First-principles data

We ran G0W0@ωB97X-D3(BJ)//ωB97X-D3(BJ) on gaseous Mo(CO)4(N2) (name: tetracarbonyl(dinitrogen)molybdenum) (remark: not checked against measurements) and found that its binding energy of occupied level 7 (counted from the highest, with levels of like energy grouped) is 15.8 eV, its binding energy of occupied level 8 (counted from the highest, with levels of like energy grouped) is 16.4 eV, its binding energy of occupied level 9 (counted from the highest, with levels of like energy grouped) is 17.0 eV, its binding energy of occupied level 10 (counted from the highest, with levels of like energy grouped) is 18.2 eV, its binding energy of occupied level 11 (counted from the highest, with levels of like energy grouped) is 18.7 eV and its binding energy of occupied level 12 (counted from the highest, with levels of like energy grouped) is 19.0 eV.
When gaseous SiOClBr (name: bromochlorooxosilicon) is calculated with G0W0@ωB97X-D3(BJ)//ωB97X-D3(BJ), the binding energy of occupied level 7 (counted from the highest, with levels of like energy grouped) is 14.1 eV, the binding energy of occupied level 8 (counted from the highest, with levels of like energy grouped) is 15.0 eV and the binding energy of occupied level 9 (counted from the highest, with levels of like energy grouped) is 17.5 eV.
We ran G0W0@ωB97X-D3(BJ)//ωB97X-D3(BJ) on gaseous RuCl2(CO) (name: carbonyldichlororuthenium) (remark: not checked against measurements) and found that its binding energy of occupied level 7 (counted from the highest, with levels of like energy grouped) is 11.8 eV, its binding energy of occupied level 8 (counted from the highest, with levels of like energy grouped) is 11.8 eV, its binding energy of occupied level 9 (counted from the highest, with levels of like energy grouped) is 12.0 eV, its binding energy of occupied level 10 (counted from the highest, with levels of like energy grouped) is 12.0 eV, its binding energy of occupied level 11 (counted from the highest, with levels of like energy grouped) is 12.9 eV and its binding energy of occupied level 12 (counted from the highest, with levels of like energy grouped) is 13.4 eV.
We ran G0W0@ωB97X-D3(BJ)//ωB97X-D3(BJ) on gaseous BF3(NCMe) (name: (acetonitrile)trifluoroboron) and found that its binding energy of occupied level 7 (counted from the highest, with levels of like energy grouped) is 17.7 eV, its binding energy of occupied level 8 (counted from the highest, with levels of like energy grouped) is 18.0 eV, its binding energy of occupied level 9 (counted from the highest, with levels of like energy grouped) is 18.8 eV and its binding energy of occupied level 10 (counted from the highest, with levels of like energy grouped) is 20.0 eV.
We ran G0W0@ωB97X-D3(BJ)//ωB97X-D3(BJ) on gaseous Si(OMe)3(O2CH) (name: (formato)trimethoxysilane) and found that its binding energy of occupied level 7 (counted from the highest, with levels of like energy grouped) is 13.8 eV, its binding energy of occupied level 8 (counted from the highest, with levels of like energy grouped) is 15.3 eV, its binding energy of occupied level 9 (counted from the highest, with levels of like energy grouped) is 15.6 eV, its binding energy of occupied level 10 (counted from the highest, with levels of like energy grouped) is 15.8 eV, its binding energy of occupied level 11 (counted from the highest, with levels of like energy grouped) is 16.1 eV and its binding energy of occupied level 12 (counted from the highest, with levels of like energy grouped) is 16.7 eV.
When gaseous Si(OH)2(OMe)2 (name: dihydroxydimethoxysilane) is calculated with G0W0@ωB97X-D3(BJ)//ωB97X-D3(BJ), the binding energy of occupied level 7 (counted from the highest, with levels of like energy grouped) is 15.7 eV, the binding energy of occupied level 8 (counted from the highest, with levels of like energy grouped) is 16.6 eV, the binding energy of occupied level 9 (counted from the highest, with levels of like energy grouped) is 17.2 eV, the binding energy of occupied level 10 (counted from the highest, with levels of like energy grouped) is 18.0 eV and the binding energy of occupied level 11 (counted from the highest, with levels of like energy grouped) is 19.3 eV.
We ran G0W0@ωB97X-D3(BJ)//ωB97X-D3(BJ) on gaseous cyclohexene and found that its binding energy of occupied level 7 (counted from the highest, with levels of like energy grouped) is 14.1 eV, its binding energy of occupied level 8 (counted from the highest, with levels of like energy grouped) is 14.7 eV, its binding energy of occupied level 9 (counted from the highest, with levels of like energy grouped) is 15.4 eV, its binding energy of occupied level 10 (counted from the highest, with levels of like energy grouped) is 16.7 eV, its binding energy of occupied level 11 (counted from the highest, with levels of like energy grouped) is 17.3 eV and its binding energy of occupied level 12 (counted from the highest, with levels of like energy grouped) is 19.7 eV.
When gaseous FeBr2 (name: iron dibromide) is calculated with G0W0@ωB97X-D3(BJ)//ωB97X-D3(BJ) (remark: not checked against measurements), the binding energy of occupied level 7 (counted from the highest, with levels of like energy grouped) is 12.2 eV, the binding energy of occupied level 8 (counted from the highest, with levels of like energy grouped) is 13.1 eV, the binding energy of occupied level 9 (counted from the highest, with levels of like energy grouped) is 13.2 eV, the binding energy of occupied level 10 (counted from the highest, with levels of like energy grouped) is 14.3 eV, the binding energy of occupied level 11 (counted from the highest, with levels of like energy grouped) is 14.9 eV and the binding energy of occupied level 12 (counted from the highest, with levels of like energy grouped) is 15.2 eV.
When gaseous CuCl(PH3) (name: chloro(phosphine)copper) is calculated with G0W0@ωB97X-D3(BJ)//ωB97X-D3(BJ) (remark: not checked against measurements), the binding energy of occupied level 7 (counted from the highest, with levels of like energy grouped) is 15.7 eV, the binding energy of occupied level 8 (counted from the highest, with levels of like energy grouped) is 22.7 eV and the binding energy of occupied level 9 (counted from the highest, with levels of like energy grouped) is 22.8 eV.
When gaseous Nb(O)Me2 (name: dimethyloxoniobium) is calculated with G0W0@ωB97X-D3(BJ)//ωB97X-D3(BJ) (remark: not checked against measurements), the binding energy of occupied level 7 (counted from the highest, with levels of like energy grouped) is 14.0 eV, the binding energy of occupied level 8 (counted from the highest, with levels of like energy grouped) is 14.3 eV, the binding energy of occupied level 9 (counted from the highest, with levels of like energy grouped) is 21.8 eV and the binding energy of occupied level 10 (counted from the highest, with levels of like energy grouped) is 26.7 eV.
We ran G0W0@ωB97X-D3(BJ)//ωB97X-D3(BJ) on gaseous BH2(NMe3) (name: dihydrido(trimethylamine)boron) (remark: not checked against measurements) and found that its binding energy of occupied level 7 (counted from the highest, with levels of like energy grouped) is 14.2 eV, its binding energy of occupied level 8 (counted from the highest, with levels of like energy grouped) is 14.3 eV, its binding energy of occupied level 9 (counted from the highest, with levels of like energy grouped) is 14.8 eV, its binding energy of occupied level 10 (counted from the highest, with levels of like energy grouped) is 15.2 eV, its binding energy of occupied level 11 (counted from the highest, with levels of like energy grouped) is 17.0 eV and its binding energy of occupied level 12 (counted from the highest, with levels of like energy grouped) is 18.3 eV.
We ran G0W0@ωB97X-D3(BJ)//ωB97X-D3(BJ) on gaseous Al(OiPr)2 (name: diisopropoxoaluminium) (remark: not checked against measurements) and found that its binding energy of occupied level 7 (counted from the highest, with levels of like energy grouped) is 13.5 eV, its binding energy of occupied level 8 (counted from the highest, with levels of like energy grouped) is 13.8 eV, its binding energy of occupied level 9 (counted from the highest, with levels of like energy grouped) is 13.9 eV, its binding energy of occupied level 10 (counted from the highest, with levels of like energy grouped) is 14.8 eV, its binding energy of occupied level 11 (counted from the highest, with levels of like energy grouped) is 15.5 eV and its binding energy of occupied level 12 (counted from the highest, with levels of like energy grouped) is 16.1 eV.
When gaseous TiCpMe3 (name: (cyclopentadienyl)trimethyltitanium) is calculated with G0W0@ωB97X-D3(BJ)//ωB97X-D3(BJ) (remark: not checked against measurements), the binding energy of occupied level 7 (counted from the highest, with levels of like energy grouped) is 13.6 eV, the binding energy of occupied level 8 (counted from the highest, with levels of like energy grouped) is 14.0 eV, the binding energy of occupied level 9 (counted from the highest, with levels of like energy grouped) is 17.8 eV, the binding energy of occupied level 10 (counted from the highest, with levels of like energy grouped) is 18.2 eV, the binding energy of occupied level 11 (counted from the highest, with levels of like energy grouped) is 21.1 eV and the binding energy of occupied level 12 (counted from the highest, with levels of like energy grouped) is 22.8 eV.
When gaseous Ni(CO)2(NMe3) (name: dicarbonyl(trimethylamine)nickel) is calculated with G0W0@ωB97X-D3(BJ)//ωB97X-D3(BJ) (remark: not checked against measurements), the binding energy of occupied level 7 (counted from the highest, with levels of like energy grouped) is 13.7 eV, the binding energy of occupied level 8 (counted from the highest, with levels of like energy grouped) is 14.0 eV, the binding energy of occupied level 9 (counted from the highest, with levels of like energy grouped) is 14.0 eV, the binding energy of occupied level 10 (counted from the highest, with levels of like energy grouped) is 14.7 eV, the binding energy of occupied level 11 (counted from the highest, with levels of like energy grouped) is 14.8 eV and the binding energy of occupied level 12 (counted from the highest, with levels of like energy grouped) is 14.9 eV.
We ran G0W0@ωB97X-D3(BJ)//ωB97X-D3(BJ) on gaseous ReO3Br (name: bromotrioxorhenium) (remark: not checked against measurements) and found that its binding energy of occupied level 7 (counted from the highest, with levels of like energy grouped) is 16.2 eV, its binding energy of occupied level 8 (counted from the highest, with levels of like energy grouped) is 25.6 eV and its binding energy of occupied level 9 (counted from the highest, with levels of like energy grouped) is 29.8 eV.
We ran G0W0@ωB97X-D3(BJ)//ωB97X-D3(BJ) on gaseous ScEt2(OH) (name: diethyl(hydroxo)scandium) (remark: not checked against measurements) and found that its binding energy of occupied level 7 (counted from the highest, with levels of like energy grouped) is 15.1 eV, its binding energy of occupied level 8 (counted from the highest, with levels of like energy grouped) is 15.4 eV, its binding energy of occupied level 9 (counted from the highest, with levels of like energy grouped) is 15.8 eV, its binding energy of occupied level 10 (counted from the highest, with levels of like energy grouped) is 19.6 eV, its binding energy of occupied level 11 (counted from the highest, with levels of like energy grouped) is 23.9 eV and its binding energy of occupied level 12 (counted from the highest, with levels of like energy grouped) is 29.1 eV.
We ran G0W0@ωB97X-D3(BJ)//ωB97X-D3(BJ) on gaseous La(OAc)3 (name: tris(acetato)lanthanum) (remark: not checked against measurements) and found that its binding energy of occupied level 7 (counted from the highest, with levels of like energy grouped) is 16.0 eV, its binding energy of occupied level 8 (counted from the highest, with levels of like energy grouped) is 16.0 eV, its binding energy of occupied level 9 (counted from the highest, with levels of like energy grouped) is 16.1 eV, its binding energy of occupied level 10 (counted from the highest, with levels of like energy grouped) is 16.4 eV, its binding energy of occupied level 11 (counted from the highest, with levels of like energy grouped) is 18.2 eV and its binding energy of occupied level 12 (counted from the highest, with levels of like energy grouped) is 24.0 eV.
When gaseous P(OMe)3 (name: trimethoxyphosphine) is calculated with G0W0@ωB97X-D3(BJ)//ωB97X-D3(BJ), the binding energy of occupied level 7 (counted from the highest, with levels of like energy grouped) is 13.2 eV, the binding energy of occupied level 8 (counted from the highest, with levels of like energy grouped) is 15.1 eV, the binding energy of occupied level 9 (counted from the highest, with levels of like energy grouped) is 15.4 eV, the binding energy of occupied level 10 (counted from the highest, with levels of like energy grouped) is 15.8 eV, the binding energy of occupied level 11 (counted from the highest, with levels of like energy grouped) is 16.0 eV and the binding energy of occupied level 12 (counted from the highest, with levels of like energy grouped) is 16.4 eV.
When gaseous MnMe2 (name: dimethylmanganese) is calculated with G0W0@ωB97X-D3(BJ)//ωB97X-D3(BJ) (remark: not checked against measurements), the binding energy of occupied level 7 (counted from the highest, with levels of like energy grouped) is 13.3 eV, the binding energy of occupied level 8 (counted from the highest, with levels of like energy grouped) is 13.3 eV, the binding energy of occupied level 9 (counted from the highest, with levels of like energy grouped) is 13.9 eV and the binding energy of occupied level 10 (counted from the highest, with levels of like energy grouped) is 21.2 eV.
We ran G0W0@ωB97X-D3(BJ)//ωB97X-D3(BJ) on gaseous SiF3(OMe) (name: trifluoro(methoxy)silane) and found that its binding energy of occupied level 7 (counted from the highest, with levels of like energy grouped) is 17.0 eV, its binding energy of occupied level 8 (counted from the highest, with levels of like energy grouped) is 18.4 eV and its binding energy of occupied level 9 (counted from the highest, with levels of like energy grouped) is 18.5 eV.
When gaseous GeHF2Cl (name: chlorodifluorogermane) is calculated with G0W0@ωB97X-D3(BJ)//ωB97X-D3(BJ), the binding energy of occupied level 7 (counted from the highest, with levels of like energy grouped) is 16.4 eV, the binding energy of occupied level 8 (counted from the highest, with levels of like energy grouped) is 16.8 eV and the binding energy of occupied level 9 (counted from the highest, with levels of like energy grouped) is 17.0 eV.
When gaseous Rh(CO)(PF3) (name: carbonyl(trifluorophosphine)rhodium) is calculated with G0W0@ωB97X-D3(BJ)//ωB97X-D3(BJ) (remark: not checked against measurements), the binding energy of occupied level 7 (counted from the highest, with levels of like energy grouped) is 13.3 eV, the binding energy of occupied level 8 (counted from the highest, with levels of like energy grouped) is 13.8 eV, the binding energy of occupied level 9 (counted from the highest, with levels of like energy grouped) is 15.5 eV, the binding energy of occupied level 10 (counted from the highest, with levels of like energy grouped) is 15.7 eV, the binding energy of occupied level 11 (counted from the highest, with levels of like energy grouped) is 15.9 eV and the binding energy of occupied level 12 (counted from the highest, with levels of like energy grouped) is 16.0 eV.
We ran G0W0@ωB97X-D3(BJ)//ωB97X-D3(BJ) on gaseous Bi(SiH3) (name: (silyl)bismuth) (remark: not checked against measurements) and found that its binding energy of occupied level 7 (counted from the highest, with levels of like energy grouped) is 18.3 eV and its binding energy of occupied level 8 (counted from the highest, with levels of like energy grouped) is 19.2 eV.
We ran G0W0@ωB97X-D3(BJ)//ωB97X-D3(BJ) on gaseous SiHF2Br (name: bromodifluorosilane) and found that its binding energy of occupied level 7 (counted from the highest, with levels of like energy grouped) is 17.4 eV and its binding energy of occupied level 8 (counted from the highest, with levels of like energy grouped) is 18.2 eV.